Relaxed structures from a DFT study of these cases:
- a Ga vacancy with added H near the interface of Al2O3 on GaN(0001)
- a Ga vacancy near the interface of Al2O3 on GaN(0001)

They can include metastable forms and reference structures, such as a clean host or a free molecule. Learned potentials proposed many of the starting structures, and made any amorphous part.

A periodic cell (Al52Ga74H5N75O79, charge -2), relaxed in HSE06:
285
Lattice="11.4785 0 0 -0.4415 11.47 0 -0.3313 -0.3754 23.6772" pbc="T T T"
N 7.866 5.498 0.039
N 0.794 10.093 0.032
N 8.746 2.456 0.107
N 2.529 4.005 0.085
N 10.959 4.788 0.109
N 6.968 8.557 0.145
N 6.542 0.178 0.227
N 0.341 1.691 0.186
N 4.753 6.267 0.155
N 1.689 7.067 0.244
N 3.911 9.37 0.181
N 10.051 7.834 0.28
N 9.155 10.889 0.272
Ga 5.162 1.486 0.678
Ga 2.162 2.195 0.706
Ga 7.361 3.739 0.672
Ga 2.547 10.629 0.739
Ga 8.304 0.734 0.846
Ga 10.48 3.015 0.762
Ga 4.315 4.476 0.75
Ga 1.226 5.248 0.794
Ga 9.585 6.006 0.793
Ga 6.558 6.754 0.765
Ga 3.488 7.577 0.808
Ga 0.346 8.362 0.826
Ga 5.674 9.833 0.82
Ga 10.966 11.342 0.79
Ga 8.691 9.083 0.876
N 5.19 1.456 2.661
N 2.118 2.215 2.668
N 10.507 2.985 2.709
N 7.4 3.74 2.667
N 4.313 4.503 2.706
N 1.233 5.276 2.73
N 9.618 6.026 2.737
N 6.535 6.799 2.718
N 3.445 7.575 2.741
N 2.546 10.636 2.699
N 10.958 11.389 2.728
N 8.292 0.705 2.768
N 0.36 8.345 2.754
N 8.728 9.103 2.794
N 5.655 9.869 2.751
Ga 3.437 0.951 3.345
Ga 5.645 3.231 3.337
Ga 6.513 0.198 3.369
Ga 0.358 1.713 3.358
Ga 8.733 2.498 3.37
Ga 2.554 3.992 3.361
Ga 10.948 4.762 3.381
Ga 7.846 5.513 3.355
Ga 4.769 6.287 3.358
Ga 1.68 7.058 3.388
Ga 10.065 7.815 3.384
Ga 6.961 8.58 3.401
Ga 3.876 9.37 3.366
Ga 0.8 10.126 3.398
Ga 9.184 10.897 3.392
N 6.523 0.203 5.311
N 3.431 0.962 5.295
N 0.356 1.718 5.307
N 8.746 2.49 5.318
N 5.648 3.246 5.29
N 2.549 4.004 5.308
N 10.951 4.766 5.319
N 7.853 5.535 5.295
N 4.767 6.309 5.3
N 1.673 7.062 5.321
N 10.068 7.826 5.319
N 6.97 8.606 5.332
N 3.875 9.378 5.304
N 0.791 10.128 5.332
N 9.19 10.905 5.328
Ga 4.317 4.524 5.939
Ga -0.084 -0.059 5.984
Ga 8.296 0.702 5.966
Ga 5.193 1.47 5.955
Ga 2.111 2.228 5.983
Ga 10.516 2.988 5.983
Ga 7.413 3.761 5.956
Ga 1.231 5.283 5.99
Ga 9.619 6.041 5.962
Ga 6.538 6.814 5.956
Ga 3.439 7.589 5.954
Ga 0.351 8.335 5.989
Ga 8.753 9.111 5.97
Ga 5.64 9.887 5.963
Ga 2.557 10.651 5.968
N -0.072 -0.055 7.927
N 8.298 0.699 7.91
N 5.182 1.482 7.894
N 2.104 2.236 7.935
N 10.525 2.978 7.934
N 7.418 3.767 7.893
N 4.314 4.544 7.874
N 1.22 5.285 7.929
N 9.618 6.032 7.883
N 6.554 6.838 7.886
N 3.444 7.609 7.877
N 0.354 8.342 7.915
N 8.768 9.128 7.892
N 5.639 9.909 7.899
N 2.552 10.666 7.902
Ga 8.743 2.485 8.541
Ga 5.639 3.272 8.511
Ga 4.774 6.34 8.507
Ga 6.996 8.642 8.521
Ga 3.868 9.385 8.546
Ga 6.517 0.227 8.557
Ga 3.426 0.967 8.591
Ga 0.356 1.702 8.634
Ga 2.563 4.028 8.573
Ga 10.921 4.786 8.583
Ga 7.865 5.56 8.57
Ga 1.685 7.089 8.624
Ga 10.072 7.807 8.616
Ga 0.798 10.11 8.556
Ga 9.202 10.899 8.572
N 5.635 3.288 10.43
N 4.827 6.355 10.418
N 6.977 8.709 10.44
N 6.492 0.277 10.502
N 3.404 0.976 10.543
N 8.745 2.485 10.473
N 2.593 4.013 10.527
N 10.894 4.774 10.543
N 7.825 5.534 10.516
N 1.792 7.025 10.493
N 9.943 7.758 10.465
N 3.858 9.41 10.485
N 0.845 10.168 10.494
N 9.222 10.916 10.518
N 0.352 1.675 10.63
H 0.646 9.208 10.801
Ga 1.222 5.347 11.026
Ga 5.637 9.938 11.049
Ga 10.482 2.984 11.131
Ga 7.397 3.752 11.056
Ga 4.374 4.604 11.064
Ga 6.551 6.899 11.059
Ga 3.459 7.597 11.086
Ga 8.812 9.1 11.061
Ga 8.292 0.697 11.154
Ga 5.157 1.561 11.164
Ga 2.125 2.273 11.223
Ga 9.572 6.101 11.239
Ga 2.571 10.66 11.211
Ga -0.069 -0.161 11.281
H 8.334 0.686 12.697
O 6.626 7.395 12.835
O 4.844 1.96 12.937
O 7.32 3.397 12.888
O 4.751 4.781 12.925
O 1.055 5.099 12.863
O 3.904 7.496 12.892
O 9.071 9.005 12.92
O 5.368 9.972 12.875
O 1.833 2.536 13.08
O 10.38 3.034 13.074
O 9.03 6.125 13.127
O -0.195 10.778 13.081
O 2.598 10.921 13.101
Al 5.608 3.332 13.739
Al 8.187 7.683 13.664
O 0.202 7.931 13.703
Al 0.471 3.655 13.803
Al 5.321 8.345 13.792
Al 8.727 2.9 13.874
Al 4.009 6.068 13.933
Al 10.595 9.281 13.93
Al 4.201 10.835 13.913
Al 0.815 6.409 14.026
Al 1.614 -0.188 14.324
Al 2.797 2.519 14.583
O 8.642 1.33 14.756
O 2.434 6.158 14.818
O -0.342 5.209 14.854
Al 9.28 5.715 14.9
O 6.956 8.613 14.872
O 5.491 0.44 15.009
O 4.116 3.651 15.031
O 4.247 9.383 14.961
O 0.355 0.935 15.077
O 5.093 6.85 15.056
O 6.617 2.954 15.245
O 8.946 3.992 15.205
O 9.422 7.543 15.164
O 9.499 10.224 15.205
O 2.986 0.889 15.27
Al 10.135 0.495 15.353
O 1.315 3.239 15.42
O 0.91 9.955 15.423
Al 6.994 1.148 15.567
O 7.471 5.878 15.753
Al 8.002 9.602 15.922
Al 6.494 7.31 16.125
Al 7.447 4.173 16.332
Al 4.46 0.836 16.484
O 7.277 11.071 16.515
Al 0.602 1.95 16.625
Al -0.204 4.97 16.625
Al 2.391 6.434 16.558
Al 4.027 9.116 16.638
Al 4.365 3.957 16.76
O 10.331 1.321 16.89
O 2.541 8.171 16.897
Al 1.013 9.2 16.931
O 9.718 5.784 17.024
O 0.766 6.293 17.041
Al 9.58 7.569 17.014
O 7.954 8.303 17.144
O 6.132 1.382 17.193
O 3.829 2.368 17.318
O 5.927 4.464 17.439
O 5.295 8.029 17.353
O 10.808 8.819 17.428
O 3.935 10.724 17.439
O -0.126 3.468 17.542
O 3.276 5.208 17.475
O 8.502 3.76 17.807
Al 7.158 0.321 18.039
Al 9.592 2.416 18.029
O 1.488 1.387 18.128
O 1.579 9.863 18.544
Al 9.063 5.311 18.711
O 8.486 1.145 18.756
Al 3.301 2.319 18.99
O 9.701 7.21 19.042
Al 5.062 7.663 19.065
Al 10.271 9.246 19.103
Al 1.516 -0.018 19.228
Al 5.891 4.622 19.244
O 5.898 10.754 19.214
Al 4.069 10.636 19.327
O -0.635 10.975 19.312
Al 0.294 3.42 19.405
O 2.115 3.662 19.358
Al 2.929 5.302 19.386
O 8.689 10.087 19.372
O 10.552 2.146 19.544
O 10.696 4.917 19.511
O 4.653 6.004 19.479
O 1.688 6.629 19.519
O 3.747 8.796 19.453
O 3.389 0.603 19.607
Al 9.848 0.452 19.672
O 4.793 3.267 19.714
O 7.542 5.184 19.73
Al 1.942 8.431 19.672
Al -0.186 6.64 19.807
Al 7.108 9.658 19.844
O 6.489 8.071 19.944
O 0.117 8.483 20.094
O 1.567 -0.267 21.151
O 0.538 3.587 21.33
O 3.048 5.109 21.316
O 3.975 10.624 21.319
O 9.303 0.608 21.41
O 6.728 2.087 21.362
O 5.814 4.764 21.541
O 2.036 8.663 21.486
O 3.398 2.272 21.567
Al 5.235 2.935 21.577
O 8.962 3.844 21.594
O 10.795 6.312 21.564
O 7.232 9.745 21.62
Al 3.163 0.449 21.676
Al 7.609 5.122 21.661
O 8.023 6.914 21.732
O 10.026 9.255 21.747
O 4.829 7.642 21.757
Al 0.469 9.594 21.76
Al 8.348 2.121 21.896
Al 2.234 3.627 21.878
Al 10.61 4.513 21.892
Al 6.631 8.06 21.886
Al 4.481 5.892 21.965
Al 3.667 9.008 22.001
Al 9.636 7.517 22.13
Al 8.754 10.46 22.131
H -0.007 1.299 22.845
H 6.243 -0.224 22.885
H 1.35 6.719 22.904
N 3.096 0.512 23.654
N 5.26 2.867 23.655

A periodic cell (Al52Ga74H5N75O79, charge -2), relaxed in HSE06:
285
Lattice="11.4785 0 0 -0.4415 11.47 0 -0.3313 -0.3754 23.6772" pbc="T T T"
N 7.864 5.498 0.039
N 0.793 10.092 0.029
N 8.744 2.457 0.107
N 2.528 4.006 0.082
N 10.957 4.789 0.107
N 6.965 8.557 0.143
N 6.541 0.177 0.225
N 0.338 1.692 0.183
N 4.751 6.267 0.155
N 1.687 7.067 0.243
N 3.908 9.37 0.178
N 10.048 7.834 0.28
N 9.152 10.888 0.271
Ga 5.16 1.486 0.675
Ga 2.16 2.196 0.702
Ga 7.359 3.739 0.672
Ga 4.313 4.476 0.749
Ga 2.546 10.629 0.736
Ga 8.303 0.734 0.846
Ga 10.479 3.016 0.762
Ga 1.224 5.248 0.793
Ga 9.583 6.006 0.794
Ga 6.556 6.754 0.765
Ga 3.486 7.577 0.808
Ga 0.344 8.362 0.825
Ga 5.672 9.833 0.818
Ga 10.964 11.342 0.787
Ga 8.688 9.083 0.877
N 5.19 1.456 2.657
N 2.117 2.215 2.663
N 10.506 2.986 2.708
N 7.399 3.741 2.667
N 4.312 4.503 2.705
N 1.232 5.276 2.73
N 9.617 6.028 2.74
N 6.534 6.8 2.72
N 3.443 7.575 2.739
N 5.655 9.869 2.749
N 2.546 10.637 2.694
N 10.956 11.389 2.725
N 8.291 0.706 2.767
N 0.358 8.344 2.753
N 8.727 9.102 2.794
Ga 3.436 0.951 3.341
Ga 5.643 3.231 3.336
Ga 6.512 0.199 3.368
Ga 0.358 1.714 3.355
Ga 8.732 2.499 3.369
Ga 2.553 3.991 3.361
Ga 10.947 4.763 3.383
Ga 7.845 5.513 3.357
Ga 4.767 6.287 3.358
Ga 1.679 7.058 3.388
Ga 10.065 7.816 3.386
Ga 6.96 8.582 3.402
Ga 3.875 9.37 3.364
Ga 0.8 10.127 3.394
Ga 9.183 10.897 3.391
N 6.522 0.203 5.31
N 3.431 0.963 5.288
N 0.356 1.72 5.301
N 8.747 2.491 5.317
N 5.647 3.247 5.289
N 2.547 4.004 5.307
N 10.948 4.769 5.324
N 7.854 5.537 5.3
N 4.766 6.308 5.3
N 1.673 7.062 5.321
N 10.07 7.828 5.325
N 6.971 8.607 5.335
N 3.877 9.376 5.3
N 0.793 10.131 5.324
N 9.187 10.903 5.326
Ga 4.316 4.523 5.939
Ga -0.082 -0.058 5.984
Ga 8.295 0.702 5.964
Ga 5.19 1.47 5.957
Ga 2.111 2.224 5.984
Ga 10.518 2.986 5.984
Ga 7.412 3.76 5.953
Ga 1.232 5.283 5.991
Ga 9.62 6.043 5.962
Ga 6.534 6.815 5.955
Ga 3.438 7.59 5.954
Ga 0.36 8.345 5.989
Ga 8.752 9.114 5.968
Ga 5.637 9.888 5.963
Ga 2.558 10.652 5.967
N -0.08 -0.05 7.909
N 8.299 0.701 7.907
N 5.184 1.483 7.893
N 2.106 2.23 7.932
N 10.525 2.984 7.933
N 7.42 3.771 7.892
N 4.314 4.543 7.874
N 1.22 5.282 7.931
N 9.616 6.048 7.899
N 6.55 6.84 7.888
N 3.443 7.608 7.876
N 0.363 8.349 7.914
N 8.772 9.121 7.905
N 5.644 9.908 7.9
N 2.565 10.664 7.886
Ga 8.746 2.487 8.537
Ga 5.638 3.269 8.511
Ga 4.766 6.339 8.509
Ga 10.094 7.824 8.548
Ga 6.99 8.643 8.515
Ga 3.862 9.389 8.547
Ga 6.518 0.23 8.556
Ga 3.425 0.955 8.603
Ga 0.36 1.694 8.641
Ga 2.563 4.016 8.571
Ga 10.924 4.784 8.584
Ga 7.855 5.559 8.559
Ga 1.687 7.09 8.627
Ga 0.81 10.134 8.622
Ga 9.212 10.911 8.571
N 5.649 3.3 10.429
N 4.818 6.359 10.421
N 7.011 8.698 10.443
N 6.506 0.275 10.499
N 3.436 0.98 10.546
N 8.746 2.499 10.469
N 2.604 3.993 10.525
N 7.838 5.565 10.513
N 1.776 6.99 10.494
N 10.005 7.766 10.489
N 3.868 9.406 10.482
N 0.845 10.226 10.469
N 9.228 10.929 10.515
N 0.345 1.712 10.625
N 10.889 4.785 10.55
H 10.942 8.03 10.816
Ga 1.242 5.308 11.028
Ga 5.634 9.941 11.043
Ga 10.485 2.981 11.135
Ga 7.401 3.761 11.055
Ga 4.374 4.602 11.064
Ga 6.532 6.902 11.072
Ga 3.431 7.61 11.085
Ga 8.788 9.16 11.091
Ga 8.3 0.71 11.15
Ga 5.166 1.561 11.162
Ga 2.132 2.244 11.216
Ga 2.504 10.632 11.187
Ga -0.452 11.284 11.249
Ga 9.56 6.034 11.278
H 8.335 0.705 12.693
O 6.646 7.4 12.84
O 4.869 1.955 12.938
O 7.329 3.419 12.887
O 4.755 4.783 12.926
O 1.059 5.073 12.864
O 3.917 7.501 12.884
O 9.112 8.992 12.915
O 5.386 9.974 12.873
O 1.838 2.514 13.083
O 10.377 3.033 13.079
O 9.041 6.121 13.127
O -0.204 10.809 13.094
O 2.599 10.921 13.102
O 0.179 7.895 13.647
Al 5.611 3.333 13.739
Al 8.207 7.692 13.679
Al 0.477 3.632 13.802
Al 5.33 8.351 13.791
Al 8.725 2.896 13.878
Al 4.014 6.075 13.925
Al 4.203 10.839 13.897
Al 0.815 6.392 14.015
Al 10.659 9.304 13.955
Al 1.613 -0.191 14.304
Al 2.798 2.504 14.588
O 8.641 1.324 14.755
O 2.437 6.159 14.806
O -0.341 5.202 14.854
Al 9.286 5.705 14.914
O 6.966 8.616 14.872
O 5.489 0.438 15.008
O 4.118 3.637 15.03
O 4.253 9.387 14.954
O 0.366 0.926 15.099
O 5.098 6.853 15.051
O 6.624 2.951 15.239
O 8.946 3.986 15.21
O 9.423 7.53 15.169
O 9.493 10.222 15.207
Al 10.14 0.492 15.35
O 2.982 0.874 15.281
O 1.319 3.234 15.423
O 0.834 9.905 15.365
Al 6.993 1.145 15.565
O 7.471 5.874 15.754
Al 8.002 9.607 15.93
Al 6.497 7.31 16.123
Al 7.445 4.169 16.332
Al 4.46 0.834 16.483
Al 2.395 6.442 16.545
O 7.27 11.07 16.521
Al 0.601 1.952 16.631
Al -0.195 4.971 16.624
Al 4.032 9.12 16.631
Al 4.359 3.954 16.758
O 10.325 1.327 16.887
O 2.536 8.183 16.868
Al 0.997 9.193 16.905
O 9.722 5.778 17.024
O 0.767 6.308 17.023
Al 9.575 7.563 17.018
O 7.95 8.298 17.145
O 6.13 1.386 17.191
O 3.824 2.367 17.319
O 5.293 8.028 17.349
O 5.923 4.461 17.435
O 10.798 8.819 17.424
O 3.937 10.724 17.438
O -0.121 3.472 17.544
O 3.271 5.213 17.466
O 8.497 3.76 17.809
Al 7.152 0.326 18.041
Al 9.586 2.416 18.029
O 1.484 1.391 18.135
O 1.566 9.863 18.52
Al 9.061 5.307 18.712
O 8.482 1.146 18.758
Al 3.299 2.319 18.992
O 9.698 7.207 19.038
Al 5.058 7.664 19.061
Al 10.268 9.25 19.099
Al 1.513 -0.02 19.223
Al 5.889 4.622 19.24
O 5.896 10.756 19.215
Al 4.069 10.636 19.325
O -0.639 10.977 19.309
Al 0.293 3.419 19.405
O 2.115 3.665 19.357
Al 2.925 5.305 19.381
O 3.739 8.797 19.442
O 8.686 10.087 19.37
O 10.548 2.147 19.543
O 10.695 4.917 19.512
O 4.65 6.004 19.472
O 1.683 6.632 19.509
O 3.388 0.599 19.604
Al 9.845 0.454 19.673
O 4.793 3.266 19.714
O 7.539 5.184 19.728
Al 1.935 8.435 19.661
Al -0.19 6.642 19.807
Al 7.105 9.659 19.843
O 6.483 8.073 19.941
O 0.113 8.486 20.088
O 1.566 -0.272 21.145
O 0.536 3.587 21.329
O 3.045 5.113 21.313
O 3.973 10.621 21.315
O 9.301 0.608 21.41
O 6.727 2.087 21.361
O 5.811 4.765 21.541
O 2.033 8.661 21.478
O 3.395 2.272 21.561
Al 5.234 2.936 21.576
O 8.959 3.845 21.593
O 10.793 6.314 21.563
O 7.23 9.745 21.619
Al 3.161 0.448 21.672
Al 7.606 5.122 21.661
O 8.02 6.914 21.73
O 10.024 9.255 21.745
O 4.825 7.642 21.753
Al 0.466 9.592 21.758
Al 8.346 2.122 21.896
Al 2.233 3.629 21.874
Al 10.609 4.514 21.89
Al 6.627 8.06 21.884
Al 4.478 5.892 21.965
Al 3.662 9.007 21.999
Al 9.632 7.518 22.131
Al 8.752 10.459 22.131
H -0.01 1.3 22.842
H 6.243 -0.224 22.883
H 1.348 6.718 22.903
N 3.094 0.512 23.649
N 5.259 2.868 23.653
